Calculations on Ti2InN (space group P63/mmc) with optB88-vdW yield a density of states within about 0.4 eV of the Fermi energy of 0.540 states/eV per atom.
Calculations on Ni2AgCuIn2 (11-20) (space group P3m1) (4.3 Å thick) with DFT-LDA yield a surface energy σ of 1.36 J/m^2.
With r2SCAN-L, we obtain for Mo2GaC MAX phase (space group P6_3/mmc) a density of states within about 0.4 eV of the Fermi energy of 0.592 states/eV per atom.
With AM05, we obtain for Zr2In (space group Cmcm) a density of states within about 0.4 eV of the Fermi energy of 1.051 states/eV per atom.
Calculations on the (001) surface of PtCuAl4 (space group C2/m) (21.1 Å film) with DFT (PBEsol) yield a surface energy σ of 1.91 J/m^2.
With optPBE-vdW, we obtain for the (10-10) surface of MgIr2 (space group P63/mmc) (8.9 Å film) (remark: doubtful: it includes the strain energy of another functional's geometry) a surface energy σ of 1.86 J/m^2.
With PBEsol+DMFT, we obtain for BaCaCo5Ge4 (space group Cm) a largest screened d-shell local moment in the paramagnetic phase of 0.550 μ_B, a largest instantaneous d-electron local moment of 1.491 μ_B and a m*/m_band of 1.558.
Calculations on In2Al3P5 (11-20) (space group R3m) (8.0 Å thick) with HSEsol yield an ionization energy of 6.00 eV.
With HSEsol, we obtain for a neutral yttrium vacancy in MgY2AlN (space group P4/mmm) (30 atoms per supercell) a density of states within about 0.4 eV of the Fermi energy of 0.303 states/eV per atom.
Calculations on Ti4Nb4Mo4Co3Cu (space group P-43m) with AM05 (remark: doubtful: it includes the strain energy of another functional's geometry) yield a ΔH_mix relative to TiNbMoCo (F-43m) and TiNbMoCu (F-43m) of 10.01 meV per atom.
Calculations on a (11-20) film of KZnP (about 8 Å thick, with Rb for the outermost K) with N12 yield an ionization energy of 3.19 eV.
With HSE06 hybrid DFT, we obtain for a substitutional zinc impurity at the gallium site (site 4 of 8) in Ga2AsSb (space group Cm) (substitution level 1/24) an energy of substitution of 0.59 eV.
Calculations on Sn8Ge4PbSi3 (space group Pm) with DFT-LDA yield a density of states within about 0.4 eV of the Fermi energy of 0.129 states/eV per atom.
Calculations on Ag2Cu4O7F (space group P1) (near configuration) with r2SCAN meta-GGA yield a density of states within about 0.4 eV of the Fermi energy of 0.427 states/eV per atom and an E(pair) − E(isolated defects) of -0.121 eV.
Calculations on BaCaZn (100) (space group I4mm) (13.5 Å thick) with HSE06 hybrid DFT yield a density of states within about 0.2 eV of the Fermi energy of 0.856 states/eV per atom.
With HSE06 hybrid DFT, we obtain for the (11-20) surface of Hf2ZrVN4 (space group R3m) (7.9 Å film) a density of states within about 0.2 eV of the Fermi energy of 0.349 states/eV per atom.